crystal; space group; theory; result
LiIO4; P2_1/c; r²SCAN; "I–O nearest-neighbor distance 1.77 angstrom; Li–O nearest-neighbor distance 2.00 angstrom"
TlScS2O8; P-3m1; r²SCAN; "S–O nearest-neighbor distance 1.45 angstrom; Sc–O nearest-neighbor distance 2.07 angstrom; Tl–O nearest-neighbor distance 3.13 angstrom"
ScGd3O6; R-3; r²SCAN; "Sc–O nearest-neighbor distance 2.11 angstrom; Gd–O nearest-neighbor distance 2.26 angstrom"
SrS2O7; P-1; r²SCAN; "S–O nearest-neighbor distance 1.44 angstrom; Sr–O nearest-neighbor distance 2.48 angstrom"
CrLaAsO; P4/nmm; r²SCAN; "La–O nearest-neighbor distance 2.38 angstrom; Cr–As nearest-neighbor distance 2.53 angstrom"
SnHgAg2Te2S2; C2; r2SCAN+rVV10; "Sn–S nearest-neighbor distance 2.43 angstrom; Ag–S nearest-neighbor distance 2.50 angstrom; Hg–S nearest-neighbor distance 2.65 angstrom; Sn–Te nearest-neighbor distance 2.77 angstrom"
Fe2Bi2O7; Fd-3m; r2SCAN+U; "Fe–O nearest-neighbor distance 1.97 angstrom; Bi–O nearest-neighbor distance 2.22 angstrom"
Fe2P-type BaI2; -; r2SCAN+rVV10; Ba–I nearest-neighbor distance 3.45 angstrom
Ba2Mg2As3; C2/m; r2SCAN+rVV10; "shortest As–As bond length 2.51 angstrom; Mg–As nearest-neighbor distance 2.61 angstrom; Ba–As nearest-neighbor distance 3.29 angstrom"
CaCO3; P321; r²SCAN; "C–O nearest-neighbor distance 1.29 angstrom; Ca–O nearest-neighbor distance 2.35 angstrom"
ordered Mg0.125Cd0.875O; P3m1; r²SCAN; "Mg–O nearest-neighbor distance 1.97 angstrom; Cd–O nearest-neighbor distance 2.18 angstrom"
InCoTeO6; P312; r2SCAN+U; "Co–O nearest-neighbor distance 1.90 angstrom; Te–O nearest-neighbor distance 1.93 angstrom; In–O nearest-neighbor distance 2.19 angstrom"
NpBa3F10; Cmcm; r²SCAN; "Np–F nearest-neighbor distance 2.19 angstrom; Ba–F nearest-neighbor distance 2.63 angstrom"
Ca3CrN3; Cmcm; r²SCAN; "Cr–N nearest-neighbor distance 1.75 angstrom; Ca–N nearest-neighbor distance 2.37 angstrom"
ordered K1.5Na0.5PO3F; P-3m1; r²SCAN; "P–O nearest-neighbor distance 1.51 angstrom; P–F nearest-neighbor distance 1.63 angstrom; Na–O nearest-neighbor distance 2.39 angstrom; K–F nearest-neighbor distance 2.61 angstrom; K–O nearest-neighbor distance 2.84 angstrom"
CuRu3O12; R3c; r²SCAN; "Ru–O nearest-neighbor distance 1.68 angstrom; Cu–O nearest-neighbor distance 2.01 angstrom"
CaBa2Te3; P-3m1; r2SCAN+rVV10; "Ca–Te nearest-neighbor distance 3.26 angstrom; Ba–Te nearest-neighbor distance 3.47 angstrom"
LaGeTeO6; P312; r²SCAN; "Ge–O nearest-neighbor distance 1.91 angstrom; Te–O nearest-neighbor distance 2.05 angstrom; La–O nearest-neighbor distance 2.47 angstrom"
tetragonal CsAuI3 perovskite; I4/mmm; r2SCAN+rVV10; "Au–I nearest-neighbor distance 2.62 angstrom; Cs–I nearest-neighbor distance 4.13 angstrom"
BaTa2O3(PO4)2; R-3m; r²SCAN; "P–O nearest-neighbor distance 1.50 angstrom; Ta–O nearest-neighbor distance 1.88 angstrom; Ba–O nearest-neighbor distance 2.94 angstrom"
LuNaS2; R-3m; r²SCAN; "Lu–S nearest-neighbor distance 2.69 angstrom; Na–S nearest-neighbor distance 2.89 angstrom"
Sn5Se7; C2/m; r2SCAN+rVV10; Sn–Se nearest-neighbor distance 2.69 angstrom
PtZrGe; F-43m; r²SCAN; "Pt–Ge nearest-neighbor distance 2.67 angstrom; Zr–Pt nearest-neighbor distance 2.67 angstrom"
In2Si2O7; Fd-3m; r²SCAN; "Si–O nearest-neighbor distance 1.80 angstrom; In–O nearest-neighbor distance 2.04 angstrom"
Na2BaMn(PO4)2; P-3m1; r2SCAN+U; "P–O nearest-neighbor distance 1.53 angstrom; Mn–O nearest-neighbor distance 2.15 angstrom; Na–O nearest-neighbor distance 2.34 angstrom; Ba–O nearest-neighbor distance 2.76 angstrom"
V4CaO8; Cm; r2SCAN+U; "V–O nearest-neighbor distance 1.80 angstrom; Ca–O nearest-neighbor distance 2.33 angstrom"
PtGeSe; Pca21; r²SCAN; "Ge–Se nearest-neighbor distance 2.47 angstrom; Pt–Ge nearest-neighbor distance 2.47 angstrom"
ZrAl2Y2Ba5O13; P6_3/mmc; r²SCAN; "Al–O nearest-neighbor distance 1.72 angstrom; Zr–O nearest-neighbor distance 2.09 angstrom; Y–O nearest-neighbor distance 2.23 angstrom; Ba–O nearest-neighbor distance 2.75 angstrom"
CaNbF6; C2/m; r²SCAN; "Nb–F nearest-neighbor distance 1.98 angstrom; Ca–F nearest-neighbor distance 2.25 angstrom"
CoSnB2O6; R-3; r2SCAN+U; "B–O nearest-neighbor distance 1.38 angstrom; Sn–O nearest-neighbor distance 2.07 angstrom; Co–O nearest-neighbor distance 2.13 angstrom"
Mo2Zr2C3; C2/m; r²SCAN; "Mo–C nearest-neighbor distance 2.07 angstrom; Zr–C nearest-neighbor distance 2.28 angstrom"
V2MgO6; C2/c; r²SCAN; "V–O nearest-neighbor distance 1.64 angstrom; Mg–O nearest-neighbor distance 2.05 angstrom"